Compound, Symmetry, System, Theory, Phonon-limited electrical resistivity at 77 K from the Ziman formula [μΩ cm]
Y2IrGe, Amm2, spin-orbit: if heavy, "the Boltzmann equation for a metal (r2SCAN, scaled by Ziman's formula, with PBEsol's spin-orbit correction)", 14.09